Computed values

Within rVV10, niobium substituting for silicon (Nb(Si)) in CuO3Si (Pmma) (1 out of 8) (remark: not the ground state) is found to have a calculated HOMO-LUMO energy gap ΔE_HL of 0.000 eV.
Within PBEsol, a neutral gallium monovacancy (V(Ga)) (site 1 of 4) in B2Ga2P3Sb (P1) (supercell of 32 atoms) is found to have a calculated HOMO-LUMO energy gap ΔE_HL of 0.000 eV.
Br substituting for O (site 2 of 3) in WAlO4 (C2/m) (1 in 24) was studied in HISS, where its calculated HOMO-LUMO energy gap ΔE_HL equals 1.530 eV, its net spin magnetic moment per cell equals 1 μB and its highest spin magnetic moment among all atomic sites equals 0.229 μB.
Within PBEsol, lead substituting for germanium (Pb(Ge)) in wurtz-stannite Ag2CdGeS4 (1 out of 4) is found to have a calculated HOMO-LUMO energy gap ΔE_HL of 0.144 eV.
Within PBEsol, chlorine substituting for selenium (Cl(Se)) in Hg2SeTe3Zn2 (R3m) (1 out of 4) is found to have a calculated HOMO-LUMO energy gap ΔE_HL of 0.000 eV.
Within rVV10, lead substituting for gallium (Pb(Ga)) (next to 1 In and 3 Se) in GaInSe2 (P-6m2) (1 out of 12) is found to have a calculated HOMO-LUMO energy gap ΔE_HL of 0.000 eV.
Zinc substituting for aluminum (Zn(Al)) (4-fold site) in Al3C3Lu (P63/mmc) (16.7% Zn doping) was studied in WC, where its calculated HOMO-LUMO energy gap ΔE_HL equals 0.000 eV.
Within HSE06, a neutral hafnium self-interstitial (Hf(i)) in HfS8Sn2Zr (C2/m) (supercell of 24 atoms) (remark: doubtful: a label or description may not fit the structure that was computed) is found to have a calculated HOMO-LUMO energy gap ΔE_HL of 0.000 eV.
A neutral nitrogen self-interstitial (N(i)) in Al2GaN5Sc2 (Imm2) (supercell of 50 atoms) was studied in RS-DDH, where its calculated HOMO-LUMO energy gap ΔE_HL equals 2.168 eV, its net spin magnetic moment per cell equals 1 μB and its highest spin magnetic moment among all atomic sites equals 0.209 μB.
Phosphorus substituting for selenium (P(Se)) (site 1 of 3) in PtS3Se3Sn2 (P3m1) (1 out of 12) was studied in r2SCAN+D3(BJ)-ATM, where its calculated HOMO-LUMO energy gap ΔE_HL equals 0.000 eV.
Tellurium substituting for bismuth (Te(Bi)) in BiHInRb (R3m) (1 out of 8) was studied in PBEsol (remark: doubtful: the moment doesn't fit the electron count, so bands are partly filled on this k-mesh), where its calculated HOMO-LUMO energy gap ΔE_HL equals 0.000 eV.
Silicon substituting for phosphorus (Si(P)) (site 1 of 2) in AsGa5P2Sb2 (C2) (1 out of 6) was studied in PBEsol, where its calculated HOMO-LUMO energy gap ΔE_HL equals 0.000 eV.
Aluminum substituting for iron (Al(Fe)) (site 1 of 2) in Cs7F15Fe4 (P21/c) (1 out of 8) was studied in PBE0, where its calculated HOMO-LUMO energy gap ΔE_HL equals 1.249 eV, its net spin magnetic moment per cell equals 27 μB and its highest spin magnetic moment among all atomic sites equals 3.617 μB.
Tin substituting for gallium (Sn(Ga)) (4-fold site) in Al4Ga2N3P3 (P3m1) (1 out of 8) was studied in HSE06, where its calculated HOMO-LUMO energy gap ΔE_HL equals 0.000 eV and its calculated widest DOS gap near the Fermi level E_F equals 0.218 eV.
Gold substituting for magnesium (Au(Mg)) in MgO4Se (Pnma) (1 out of 8) was studied in OFR2, where its calculated HOMO-LUMO energy gap ΔE_HL equals 0.656 eV.
A neutral oxygen monovacancy (v(O)) (next to 1 Mo and 1 V) in MoO10TiV2 (P4) (supercell of 28 atoms) was studied in DD-PBE0, where its calculated HOMO-LUMO energy gap ΔE_HL equals 1.119 eV and its net spin magnetic moment per cell equals 2 μB.
Silicon substituting for phosphorus (Si(P)) (site 3 of 3) in Al3NP2 (P-4m2) (1 out of 16) was studied in AK13, where its calculated HOMO-LUMO energy gap ΔE_HL equals 0.000 eV.
Within SOGGA, manganese substituting for zinc (Mn(Zn)) in LiNbO3-type GeO3Zn (1 out of 8) is found to have a calculated HOMO-LUMO energy gap ΔE_HL of 0.070 eV.
Within HSE12s, lead substituting for tin (Pb(Sn)) (site 5 of 5) in CGe8Sn5 (Cm) (1 out of 15) is found to have a calculated HOMO-LUMO energy gap ΔE_HL of 0.000 eV.
Indium substituting for cadmium (In(Cd)) in CdHg3STe3 (R3m) (1 out of 4) was studied in HSE06, where its calculated HOMO-LUMO energy gap ΔE_HL equals 0.000 eV.
Selenium substituting for arsenic (Se(As)) (site 1 of 3) in As5In8N3 (Pmm2) (1 out of 10) was studied in r2SCAN+D3(BJ), where its calculated HOMO-LUMO energy gap ΔE_HL equals 0.000 eV.
Br6FeZr (C2/m) was studied in HSE06, where its calculated HOMO-LUMO energy gap ΔE_HL equals 3.401 eV and its highest spin magnetic moment among all atomic sites equals 3.638 μB.
Fluorine substituting for oxygen (F(O)) (3-fold site) in M-GdNbO4 (1 out of 16) was studied in r2SCAN50, where its calculated HOMO-LUMO energy gap ΔE_HL equals 4.478 eV, its net spin magnetic moment per cell equals 27 μB and its highest spin magnetic moment among all atomic sites equals 6.976 μB.
Copper substituting for manganese (Cu(Mn)) in MnSe (I-4m2) (1 out of 16) was studied in DSH, where its calculated HOMO-LUMO energy gap ΔE_HL equals 2.994 eV, its net spin magnetic moment per cell equals 4 μB and its highest spin magnetic moment among all atomic sites equals 4.629 μB.